P4/nmm SrHCl(001) on P4/nmm CaHI(001)
functional: r2SCAN+rVV10 with HSE06 band edges
valence band lineup (film measured from the substrate): -0.281 eV
conduction band lineup (film measured from the substrate): 0.847 eV

hexagonal BeO(11-20)/trigonal SiO2(01-11) interface
functional: r2SCAN+rVV10 with HSE06 band edges
valence band lineup (film measured from the substrate): -0.440 eV
conduction band lineup (film measured from the substrate): 1.29 eV

cubic MgAl2O4(111)/orthorhombic Mg2SiO4(100) interface
functional: r2SCAN+rVV10 with HSE06 band edges
valence band lineup (film measured from the substrate): 1.59 eV
conduction band lineup (film measured from the substrate): 2.08 eV

monolayer BiOI/TaS2 interface
functional: r2SCAN+rVV10
unrelaxed separation energy per unit area: 0.253 J/m^2
height of the monolayer above the substrate surface: 3.42 angstrom
contact work function: 6.11 eV
change in vacuum level upon adsorption of the 2D material: -0.149 eV

orthorhombic NdGaO3(110)/monoclinic Te2O5(001) interface
functional: r2SCAN+rVV10
work of interfacial separation: 1.85 J/m^2
shortest nearest-neighbour distance across the interface: 1.94 angstrom
interface dipole: -0.319 eV

NaTh2B3N6 (space group C2/c, monoclinic)
functional: GGA-PBEsol
compression modulus: 150 GPa

cubic LiCl(100)/P-AuBr(001) interface
functional: r2SCAN+rVV10 with HSE06 band edges
valence band lineup (film measured from the substrate): -2.02 eV
conduction band lineup (film measured from the substrate): 3.37 eV

anatase TiO2 (space group I41/amd)
functional: r²SCAN
ΔHf: -3.33 eV/atom
experiment: formation enthalpy -3.252 eV/atom (anatase, 298 K)

rhombohedral KYS2(10-14)/rhombohedral KHoS2(10-14) interface
functional: r2SCAN+rVV10
work of interfacial separation: 1.11 J/m^2
shortest nearest-neighbour distance across the interface: 2.75 angstrom
interface dipole: -0.0715 eV

Ti3Ta5C4 (space group P2_1, monoclinic)
functional: r²SCAN
computed energy band gap: 0.00 eV

Rh(001)/thortveitite-structured Sc2Si2O7(111)
functional: r2SCAN+rVV10
remark: this method failed a lab check: a work of adhesion's change between two substrates
work of separation (WoS): 1.24 J/m^2
effective work of adhesion min(W_sep, 2γ_metal): 1.24 J/m^2
contact angle θ: 127 deg

CaSnO3/PbTiO3 interface on a (001) PrScO3 substrate
functional: a dielectric-dependent hybrid with spin–orbit coupling
valence band lineup (first layer measured from the second layer): -1.87 eV
computed energy gap of the first layer: 4.61 eV
computed energy gap of the second layer: 2.30 eV

Cu with Pt in solid solution (550 K)
functional: r²SCAN
free energy of grain boundary segregation: -0.174 eV
E_seg,min: -0.396 eV
volume misfit of the solute atom: 4.86 Å3

cubic NaCl(100)/tetragonal Zn3P2(001) interface
functional: r2SCAN+rVV10 with HSE06 band edges
valence band lineup (film measured from the substrate): -4.95 eV
conduction band lineup (film measured from the substrate): 0.569 eV

cubic FeCo(110)/cubic BAs(110) interface
functional: r2SCAN+rVV10
shortest nearest-neighbour distance across the interface: 2.20 angstrom
interface dipole: 0.222 eV

VW4B3 (space group P4/mbm, tetragonal)
functional: r²SCAN
r2SCAN work of adhesion to Cu(001): 4.14 J/m^2
r2SCAN wetting ratio with Cu(001): 1.18

InSe(0001) (P6_3/mmc)/orthorhombic YCuS2(001) interface
functional: r2SCAN+rVV10
work of interfacial separation: 0.286 J/m^2
shortest nearest-neighbour distance across the interface: 2.45 angstrom
interface dipole: -0.353 eV

cubic SrTe(100)/cubic LaAlO3(100) interface
functional: r2SCAN+rVV10
work of interfacial separation: 0.826 J/m^2
shortest nearest-neighbour distance across the interface: 2.24 angstrom
interface dipole: 0.358 eV

In0.375Ga0.625As0.875Sb0.125/In0.625Al0.1875Ga0.1875As on InP(001)
functional: HSE06 with spin–orbit coupling
conduction band lineup (second layer measured from the first layer): 0.0891 eV
valence band lineup (first layer measured from the second layer): 0.266 eV
computed energy gap of the first layer: 0.502 eV
computed energy gap of the second layer: 0.856 eV

cubic RbF(100)/tetragonal BaWO4(001) interface
functional: r2SCAN+rVV10 with HSE06 band edges
valence band lineup (film measured from the substrate): -0.844 eV
conduction band lineup (film measured from the substrate): 0.682 eV

rutile IrO2(100)/hexagonal Co(0001) interface
functional: r2SCAN+rVV10
work of interfacial separation: 3.56 J/m^2
shortest nearest-neighbour distance across the interface: 1.92 angstrom
work function of the film minus that of the substrate: 1.23 eV

IrLa on amorphous HfSiO4
functional: r²SCAN
remark: a learned potential made the glass
metal work function after separation from the dielectric: 2.47 eV
unrelaxed interfacial separation energy per unit area: 1.81 J/m^2

cubic PdCu3(110)/cubic CuI(110) interface
functional: r2SCAN+rVV10
shortest nearest-neighbour distance across the interface: 2.38 angstrom
interface dipole: -0.422 eV

LiTa4N3 (space group R-3m, rhombohedral)
functional: r²SCAN
modulus of rigidity: 108 GPa
modulus of elasticity: 273 GPa